{"compound": "Y2Sc3InN6", "space_group": "No. 10", "system": "neutral Sc_Y, 24-site supercell, all Δμ = 0 relative to the elemental phases", "method": "MS2", "remark": "doubtful: it includes the strain energy of another functional's geometry", "ΔEf [eV]": -0.45}
{"compound": "Ag2Cu7Al3", "space_group": "No. 44", "system": "neutral Va_Cu (site 2 of 4), 36-site supercell, all Δμ = 0 relative to the elemental phases", "method": "r²SCAN+D4", "remark": "doubtful: it includes the strain energy of another functional's geometry", "ΔEf [eV]": 0.88}
{"compound": "TiMoN", "space_group": "No. 129", "system": "neutral Va_N, 24-site supercell, all Δμ = 0 relative to the elemental phases", "method": "PBEsol", "ΔEf [eV]": 3.11}
{"compound": "ZrVRh6", "space_group": "No. 123", "system": "neutral Va_Zr, 32-site supercell, all Δμ = 0 relative to the elemental phases", "method": "MACE-MPA-0 (machine-learned potential)", "ΔEf [eV]": 4.69}
{"compound": "In4Ga3P2As5", "space_group": "No. 160", "system": "neutral Va_In (site 3 of 4), 42-site supercell, all Δμ = 0 relative to the elemental phases", "method": "r²SCAN", "remark": "doubtful", "ΔEf [eV]": 3.25}
{"compound": "RbSbS2", "space_group": "P-1", "system": "neutral Sb interstitial, 32-atom cell, from the pure elements", "method": "LDA", "remark": "doubtful: it includes the strain energy of another functional's geometry", "ΔEf [eV]": 1.54}
{"compound": "TaNb2W4Mo", "space_group": "Pmmm", "system": "neutral Ta vacancy, 32-atom cell, from the pure elements", "method": "HSE06", "remark": "doubtful: it includes the strain energy of another functional's geometry", "ΔEf [eV]": 4.29}
{"compound": "Ca3YPt4", "space_group": "No. 139", "system": "neutral Va_Y, 32-site supercell, all Δμ = 0 relative to the elemental phases", "method": "r²SCAN+SOC", "remark": "doubtful: it includes the strain energy of another functional's geometry", "ΔEf [eV]": 4.63}
{"compound": "La3Cu4Zn7", "space_group": "C2/m", "system": "neutral La-on-Cu antisite (9-fold site), 28-atom cell, from the pure elements", "method": "r²SCAN", "ΔEf [eV]": 1.01}
{"compound": "Sr8In2P", "space_group": "No. 2", "system": "neutral Va_Sr (7-fold site), 33-site supercell, all Δμ = 0 relative to the elemental phases", "method": "SOGGA", "remark": "doubtful: it includes the strain energy of another functional's geometry", "ΔEf [eV]": 1.64}
{"compound": "NbMn2", "space_group": "P63/mmc", "system": "neutral Mn vacancy (site 2 of 2), 36-atom cell, Nb-rich", "method": "PET-OMat-S (machine-learned potential)", "ΔEf [eV]": 1.84}
{"compound": "Pb3CdSn3Te7", "space_group": "No. 1", "system": "neutral Va_Sn (site 2 of 3), 28-site supercell, all Δμ = 0 relative to the elemental phases", "method": "SOGGA", "remark": "doubtful: it includes the strain energy of another functional's geometry", "ΔEf [eV]": 1.52}
{"compound": "MoFeNi14", "space_group": "No. 123", "system": "neutral Fe_Ni (site 4 of 5), 32-site supercell, all Δμ = 0 relative to the elemental phases", "method": "r²SCAN", "remark": "doubtful", "ΔEf [eV]": 0.19}
{"compound": "FeB-type YCu", "space_group": "No. 62", "system": "neutral Cu_i, in the copper-rich limit, using a cell of 32 atoms", "method": "optB88-vdW", "remark": "doubtful: it includes the strain energy of another functional's geometry", "ΔEf [eV]": 0.93}
{"compound": "In3Ga4P3As4", "space_group": "R3m", "system": "neutral In-on-Ga antisite (site 4 of 4), 42-atom cell, from the pure elements", "method": "r²SCAN", "ΔEf [eV]": 0.20}
{"compound": "In2GaN3", "space_group": "No. 115", "system": "neutral Va_N (site 1 of 3), 48-site supercell, all Δμ = 0 relative to the elemental phases", "method": "LDA", "remark": "doubtful: it includes the strain energy of another functional's geometry", "ΔEf [eV]": 2.48}
{"compound": "AuSbS2", "space_group": "P-1", "system": "neutral S vacancy (site 1 of 2), 32-atom cell, from the pure elements", "method": "mBEEF", "remark": "doubtful: it includes the strain energy of another functional's geometry", "ΔEf [eV]": 1.27}
{"compound": "Hg3Zn3SeTe5", "space_group": "No. 6", "system": "neutral Hg_Zn (site 2 of 3), 24-site supercell, all Δμ = 0 relative to the elemental phases", "method": "r²SCAN+D3(BJ)-ATM+SOC", "ΔEf [eV]": 0.79}
{"compound": "HfZr2MoN4", "space_group": "No. 156", "system": "neutral Va_Hf, 32-site supercell, all Δμ = 0 relative to the elemental phases", "method": "r²SCAN", "ΔEf [eV]": 1.79}
{"compound": "Sc3Sb2Te", "space_group": "No. 194", "system": "neutral Te_i, 48-site supercell, all Δμ = 0 relative to the elemental phases", "method": "MACE-MPA-0 (machine-learned potential)", "ΔEf [eV]": 3.00}
{"compound": "GaAl5N4P2", "space_group": "P3m1", "system": "neutral N vacancy (site 1 of 4), 36-atom cell, from the pure elements", "method": "r²SCAN+rVV10", "ΔEf [eV]": 5.66}
{"compound": "Ca2SnBiO6", "space_group": "R3", "system": "neutral Bi-on-Ca antisite (site 2 of 2), 30-atom cell, from the pure elements", "method": "HSE06", "remark": "doubtful: it includes the strain energy of another functional's geometry", "ΔEf [eV]": 3.18}
{"compound": "In3AlO6", "space_group": "No. 187", "system": "neutral Al_In (5-fold site), 30-site supercell, all Δμ = 0 relative to the elemental phases", "method": "r²SCAN+D3(BJ)-ATM", "ΔEf [eV]": -4.60}
{"compound": "Tl2CuNiF6", "space_group": "No. 123", "system": "neutral Va_F (next to 1 Cu and 1 Ni), 30-site supercell, all Δμ = 0 relative to the elemental phases", "method": "HSE06", "remark": "not the ground state; doubtful: it includes the strain energy of another functional's geometry", "ΔEf [eV]": 3.49}